{"compound": "BAs", "space_group": "F4̄3m, cubic", "system": "sheared along [11̄0] on (110), cell otherwise free to relax", "method": "r2SCAN", "remark": "not checked against measurements; another distortion may set in much earlier", "engineering shear strain at peak shear stress [%]": 42}
{"compound": "reduced-density amorphous InGaZnO₄ (ρ = 5.24 g cm⁻³)", "system": "O atom (bonded to 2 In and 2 Zn; 2.69 Å from the defect) at an O vacancy with one H 2.4 Å away (charge -1; as H on metal; the missing O was bonded to 1 Ga and 2 Zn; the metals nearest to the vacant site are Zn at 1.5 Å, Ga at 1.6 Å, Zn at 1.6 Å, Zn at 3.5 Å and Ga at 3.6 Å)", "method": "r2SCAN", "remark": "not checked against measurements; a learned potential made the glass; metals trap two of the electrons, and in HSE06 such forms are almost never as stable as charge +1; without the cell's charged background, about 0.2 eV higher per unit of positive charge; with the core hole its sign may differ", "O 1s BE shift (initial state only) vs. mean O BE of the defect-free film [eV]": -0.14, "O 1s binding energy shift in the initial-state approximation, relative to the same atom without the defect [eV]": -0.10}
{"compound": "monoclinic HfO₂", "system": "Si on the Hf site complexed with S on the O site, charge +1, spin 1/2, on the O site with 4 Hf at a mean 2.20 Å, about C1 symmetry, nucleus: S with 1 Si at 2.18 Å, 1 O at 2.35 Å and 3 Hf at 2.57 to 2.76 Å, part of the defect and with the most spin", "method": "PBEsol on HSE06 geometries", "remark": "this charge is never the stable one; the sign means little, as η is near 1", "³³S quadrupolar coupling constant C_Q [MHz]": -23.2}
{"compound": "beta-Si₃N₄", "system": "P on the Si site complexed with Hf on the Si site, charge 0, spin 1/2, about C1 symmetry, nucleus: N with 1 P at 1.57 Å, 1 Si at 1.72 Å and 1 Hf at 2.04 Å, 2.04 Å from the atom with the most spin", "method": "r2SCAN on HSE06 geometries", "remark": "this charge is never the stable one; in a test radical the isotropic part was over 25% off the all-electron value", "¹⁴N isotropic hyperfine coupling constant [MHz]": 25.0, "¹⁴N anisotropic hyperfine constant b (A∥ = a + 2b) [MHz]": 0.75}
{"compound": "rhombohedral LaAlO3", "space_group": "R-3c", "system": "Bi on Al's site, in its lowest form at each charge", "method": "HSE06", "remark": "rough, as the host's stress is far from linear; not checked against measurements", "relaxation volume at charge +2, Fermi level at the top of the valence band [Å3]": 19.5, "trace of the relaxation volume tensor for q = +2, E_F at the CBM [Å3]": 16.6, "∂E^f/∂ε_biax, (001) plane, tensile ε > 0, q = +2, E_F = VBM [meV/%]": -409, "∂E_form/∂ε for [100] uniaxial loading with free lateral relaxation, tensile strain positive, charge +2, Fermi energy at the VBM [meV/%]": -90}
{"compound": "w-AlN", "system": "O on the N site complexed with Ge on the Al site, defect charge -1, electron spin 1/2, point symmetry ~C1", "method": "r2SCAN on HSE06 geometries", "remark": "this charge is never the stable one", "spin population summed over all Al atoms [electrons]": 0.30, "spin population summed over all Ge atoms [electrons]": 0.33, "spin population summed over all N atoms [electrons]": 0.34, "spin population summed over all O atoms [electrons]": 0.02}
{"compound": "CaF₂", "space_group": "Fm3̄m, cubic", "system": "O on the F site complexed with O on the F site, charge +2, Cs but nearly C2v symmetry, atom: the other of the defect's two O, with 1 O and 4 Ca as neighbours", "method": "r2SCAN", "largest principal self-force constant with all other atoms frozen [eV/Å²]": 68.6, "on-site force constant along the intermediate principal axis (all other atoms fixed) [eV/Å²]": 4.40, "minimum principal value of the onsite force-constant tensor Φ_ii (all other atoms clamped) [eV/Å²]": 1.48}
{"compound": "dissociation of adsorbed O₃ into adsorbed O₂ and O on the Rh(211) surface precovered with 1.7 MeCp ligands per nm²", "system": "periodic surface cell of 1.78 square nanometres", "method": "optB88-vdW//rev-vdW-DF2", "remark": "the same calculation in rev-vdW-DF2 missed its lab check on clean surfaces' barriers; the layer has a lower arrangement that the search missed; no saddle was found on the path", "top of the proposed energy profile, with the gas-phase reactant as the zero of energy [eV]": -3.36}
{"compound": "added Au atom in a-SiCN:H (H content 39 at.%)", "system": "q = 0, mean over supercells", "method": "PBEsol on r2SCAN geometries", "remark": "not checked against measurements; the glass is a bond-switching model; a lower path may be missing; charge or spin leaves the guest in some cells", "migration barrier over 10 Å from the lowest-energy site [eV]": 1.46}
{"compound": "WO3", "space_group": "P21/c", "system": "Au on W's site, with the pure elements as reservoirs", "method": "rev-vdW-DF2 with HSE06 band edges", "remark": "not checked against measurements", "formation energy for E_F in the middle of the band gap [eV]": 11.66, "thermodynamically stable charge state at E_F = E_VBM + E_g/2 [e]": -1}
{"compound": "(011̄2) GaF₃ at the fivefold site", "system": "ligand transfer F* + SiCl4 → Cl* + SiFCl3, which hands Cl to a top Ga atom (originally bonded to 5 F; already with 2 Cl in place of as many F), in-plane supercell area: 2.01 nm2", "method": "r2SCAN+rVV10", "remark": "other bonds change too; the ligand ends on another atom", "reaction ZPE change, ΔZPE_rxn (separated products minus separated reactants) [eV]": 0.00}
{"compound": "F adatoms on Al/Cu-terminated η2-CuAl(001), axes b < c < a", "system": "periodic surface cell of 1.23 square nanometres", "method": "rev-vdW-DF2", "remark": "not checked against measurements; the surface itself rearranges; at best metastable in rev-vdW-DF2; may be far too high, as forms that rebuild the surface were set aside", "average formation energy per adsorbate at a coverage of 10.6 nm⁻², relative to gas-phase F₂ [eV]": -4.32, "average formation energy per adsorbate at a coverage of 13.0 nm⁻², relative to gas-phase F₂ [eV]": -4.22}